At the DFT-r2SCAN level, the (010) surface of TiSc₅As₆ (C2/m, no. 12) (5.7 Å film) shows an E_surf of 1.5 J/m^2. According to MACE-MPA-0 (machine-learned potential), the (100) surface of Pt₇MnGe₂ (I4/mmm, no. 139) (7.9 Å film) has an E_surf of 1.6 J/m^2. According to DFT-PBEsol, the (110) surface of ordered MgIn₀.₈Al₀.₂ (P4/mmm, no. 123) (4.5 Å film) has an E_surf of 0.7 J/m^2. According to PET-OMat-S (machine-learned potential), the (010) surface of Sn₂CuPdLa (P2₁/m, no. 11) (8.9 Å film) has an E_surf of 0.9 J/m^2. According to DFT-r2SCAN, the (11-20) surface of Ti4N3 (R-3m) (4.5 Å film) has an E_surf of 2.8 J/m^2. According to DFT-PBEsol, the (11-20) surface of KPF6 (R-3) (3.7 Å film) has an E_surf of 0.1 J/m^2. At the HSEsol level, the (11-20) surface of ZnAu₃ (P-6m2, no. 187) (4.4 Å film) (remark: doubtful: it includes the strain energy of another functional's geometry) shows an E_surf of 1.2 J/m^2. At the PET-OMat-S (machine-learned potential) level, the (11-20) surface of NiPd₂Ge₄ (R-3m, no. 166) (7.7 Å film) shows an E_surf of 0.8 J/m^2. According to DFT-PBEsol, the (010) surface of Pt3Pd2Ga (C2/m) (12.5 Å film) has an E_surf of 2.0 J/m^2. At the DFT-r2SCAN level, the (100) surface of TiWO3 (C2/m) (20.8 Å film) shows an E_surf of 1.3 J/m^2. At the HSEsol level, the (110) surface of Ni₄Si (I4/m, no. 87) (15.3 Å film) (remark: doubtful: it includes the strain energy of another functional's geometry) shows an E_surf of 2.6 J/m^2. At the MS1 level, the (010) surface of Mo₂Si₃C₅ (Imm2, no. 44) (7.6 Å film) (remark: doubtful: it includes the strain energy of another functional's geometry) shows an E_surf of 1.4 J/m^2. At the optB86b-vdW level, the (110) surface of PdLa₃ (Cmcm, no. 63) (11.0 Å film) (remark: doubtful: it includes the strain energy of another functional's geometry) shows an E_surf of 1.1 J/m^2. At the DFT-r2SCAN level, the (001) surface of RhAsTe (P2₁3, no. 198) (9.2 Å film) shows an E_surf of 0.9 J/m^2. At the DFT-r2SCAN level, the (100) surface of CuZrSiP (P4/nmm, no. 129) (7.1 Å film) shows an E_surf of 1.9 J/m^2. According to DFT-PBEsol, the (101) surface of Al8Si (I4/mmm) (7.2 Å film) has an E_surf of 1.1 J/m^2. According to vdW-DF-C09, the (001) surface of pyrite PdN2 (Pa-3) (9.7 Å film) (remark: doubtful: it includes the strain energy of another functional's geometry) has an E_surf of 0.5 J/m^2. According to BEEF-vdW, the (100) surface of Pd₃Pt₄ (Immm, no. 71) (4.1 Å film) (remark: doubtful: it includes the strain energy of another functional's geometry) has an E_surf of 1.8 J/m^2. According to DFT-r2SCAN, the (010) surface of SnAu₉ (C2/m, no. 12) (6.2 Å film) has an E_surf of 0.9 J/m^2. According to DFT-r2SCAN, the (100) surface of RhAg2F8 (C2/m) (14.5 Å film) (remark: doubtful: the cells may be in different spin or electronic states, so their differences needn't come from the stated change) has an E_surf of 0.4 J/m^2. According to PET-OMat-S (machine-learned potential), the (100) surface of Y2Rh2Zn (C2/c) (4.8 Å film) has an E_surf of 1.1 J/m^2. According to DFT-r2SCAN, the (11-20) surface of TlVF₂ (R-3m, no. 166) (8.2 Å film) has an E_surf of 0.7 J/m^2. At the HISS level, the (100) surface of Fe₄ScAs₂ (P4₂/mnm, no. 136) (10.4 Å film) (remark: doubtful: it includes the strain energy of another functional's geometry) shows an E_surf of 1.1 J/m^2. At the DFT-HSE06 level, the (111) surface of In₂Ni₆N (Fm-3m, no. 225) (4.3 Å film) (remark: doubtful: it includes the strain energy of another functional's geometry) shows an E_surf of 1.5 J/m^2.